We ran DFT (PBEsol) on K3NaO6SeTe in P3, #143 and found that its directionally averaged hole effective mass (harmonic mean) is 1.947 m0, its polycrystalline shear modulus in the Voigt-Reuss-Hill approximation is 13.21 GPa, its modulus of elasticity (Hill average) is 34.17 GPa, its maximum zone-centre vibrational frequency of the computational cell is 783.5 cm-1, its mixing enthalpy with respect to P-3 K3NaTe2O6 and P-3 K3NaSe2O6 is 2.151 meV/atom and its Hill-averaged Poisson ratio is 0.294.
We ran rev-vdW-DF2 on the (1 0 0) surface plane of CGe2Pb2Sn in I-4m2, #119 (4.2 Å thick layer) and found that its work function φ is 4.3 eV.
When the (0001) surface plane of Ru (4.3 Å thick layer) is calculated with DFT-LDA, the work function φ is 5.1 eV. In the lab, it shows a work function of 5.52 eV (single crystal, (0001) face, photoemission).
We ran DFT (PBEsol) on a Cd-on-Al substitution in AlC2Nb4Ti in P-6m2, #187 (1 out of 4) (remark: doubtful: the cells may differ in a second way, such as a distortion that only some of them made, so their differences needn't come from the stated change) and found that its electronic DOS in a window of about ±0.4 eV centered on the Fermi energy is 0.711 states/eV per atom.
When the (11-20) surface of ZnTlGaO4 in R3m (8.5 Å film) is calculated with DFT (PBEsol), the mean nearest-neighbour distance is 1.961 Å, the z_max − z_min of the slab's atomic positions is 7.147 Å and the shortest interatomic distance is 1.844 Å.
When a neutral Si vacancy in LuSi2 in P6/mmm (36-atom cell) is calculated with DFT (PBE), the average outward displacement of the defect's nearest neighbors is -0.748 Å and the largest displacement magnitude among host-lattice atoms is 0.748 Å.
We ran DFT (PBE) on TaSiC2 in P63mc (remark: doubtful: it includes the strain energy of another functional's geometry) and found that its ΔE_f is 0.1 eV atom⁻¹.
When As2Cd5P2Zn in Cmmm, #65 is calculated with DFT (PBEsol), the ΔE_f is 0.0 eV atom⁻¹.
When AsHSr2 in P4/mmm, #123 is calculated with DFT (PBEsol), the theoretical energy band gap is 0.0 eV.
We ran HSE06@PBE on CsKAgBiBr6 in F-43m and found that its theoretical energy band gap is 2.0 eV.
We ran rVV10 on a 2D sheet of GeS2Sn in Pmc2_1, #26 (3-layer stack) (remark: doubtful) and found that its conduction band minimum below the vacuum level is 3.3 eV.
We ran PBE0 on a Pb-on-Al substitution in AlCuN4Si2 in I-4, #82 (1 out of 4) and found that its theoretical energy separation between the highest filled and lowest empty states is 0.000 eV.
We ran r2SCAN meta-GGA on Cu2GaInO16W4 in C2, #5 and found that its volume per atom is 11 Å3/atom.
We ran DFT (PBEsol) on the (1 1 0) surface plane of B2 CoHf (13.2 Å thick layer) (remark: not the ground state) and found that its work function φ is 4.1 eV.
When a 2D sheet of OTl2 in R-3m, #166 (4-layer stack) is calculated with r²SCAN+D4, the ionization potential (IP) is 4.9 eV.
We ran r2SCAN meta-GGA on the (0 1 0) surface plane of O4TaW in Cmmm, #65 (14.1 Å thick layer) and found that its mean nearest-neighbour distance is 1.972 Å, its z_max − z_min of the slab's atomic positions is 13.81 Å and its shortest interatomic distance is 1.852 Å.
We ran DFT-LDA on the (1 0 0) surface plane of As3Ga2In in Imm2, #44 (4.1 Å thick layer) and found that its theoretical energy band gap is 1.5 eV.
When As3Ga2In3P2 in R3m, #160 is calculated with DFT (PBEsol), the polycrystalline shear modulus in the Voigt-Reuss-Hill approximation is 31.96 GPa, the modulus of elasticity (Hill average) is 82.11 GPa, the elastic constant C11 is 108.6 GPa, the elastic constant C12 is 43.15 GPa and the elastic constant C13 is 35.58 GPa.
We ran DFT-LDA on a 2D sheet of BiBr2CrS2 in Pmm2, #25 (1-layer slab) (remark: doubtful) and found that its work function φ is 6.2 eV.
We ran r2SCAN meta-GGA on Zn2HfSnO6 in R3 and found that its a-axis lattice constant is 5.276 Å and its cell parameter along the c axis is 14.19 Å.
We ran DFT (PBE) on the (11-20) surface of delafossite PdCoO2 in R-3m (7.2 Å film) and found that its specific surface energy is 1.5 J/m^2.
When Al3GaIn2N6 in Cm, #8 is calculated with WC (remark: doubtful: it includes the strain energy of another functional's geometry), the ΔE_f is -0.9 eV atom⁻¹.
We ran HSE06@PBE on a sheet of alpha-PbO in P4/nmm (3 layers) and found that its conduction band minimum below the vacuum level is 2.4 eV.
We ran r2SCAN meta-GGA on WC-type NbN in P-6m2 and found that its a-axis lattice constant is 2.953 Å and its cell parameter along the c axis is 2.877 Å. Experimentally, it has a = 2.95 Å (WC type, Nb-rich limit of homogeneity range).
When CoGe2Ni in Pmc2_1, #26 is calculated with DFT-LDA, the volume per atom is 13 Å3/atom.
When FeTa3 in Fm-3m, #225 is calculated with r²SCAN+rVV10 (remark: doubtful: it includes the strain energy of another functional's geometry), the enthalpy of mixing ΔH_mix with respect to pure Im-3m tantalum and Im-3m iron is 100.3 meV/atom.
We ran DFT (PBE) on a Ru-on-vanadium substitution in rutile O2V (1 out of 8) (remark: doubtful: it includes the strain energy of another functional's geometry) and found that its substitution energy E_sub is 4.0 eV.
We ran DFT (PBE) on the (0 0 1) surface plane of clinopyroxene GeMgO3 (10.2 Å thick layer) and found that its conduction band minimum below the vacuum level is 3.6 eV.
When a N-on-O substitution (site 3 of 4) in InO7ScSi2 in C2, #5 (4.76% N doping) is calculated with vdW-DF, the M_tot per cell is 1 μB and the maximum spin magnetic moment on a single atom is 0.763 μB.
When a P-on-S substitution (site 1 of 3) in S3SeTaW in P3m1, #156 (8.33% P doping) is calculated with r²SCAN+D3(BJ), the a-axis lattice constant is 3.285 Å, the cell parameter along the c axis is 12.41 Å, the ⟨d_NN⟩ (dopant site, 3-fold coordination) is 2.444 Å and the volumetric strain based on volume per atom is 0.210 %.
We ran PET-OMat-S (machine-learned potential) on GeNiPd2PtSi3 in Pm, #6 and found that its polycrystalline shear modulus in the Voigt-Reuss-Hill approximation is 55.47 GPa, its modulus of elasticity (Hill average) is 147.7 GPa, its maximum zone-centre vibrational frequency of the computational cell is 400.4 cm-1 and its mixing enthalpy with respect to Pm PtPd2NiGe4 and Pm PtPd2NiSi4 is -0.826 meV/atom.
We ran revPBE on the (11-20) surface plane of CdS2Zn in P3m1, #156 (9.8 Å thick layer) (remark: doubtful: it includes the strain energy of another functional's geometry) and found that its specific surface energy is 0.2 J/m^2.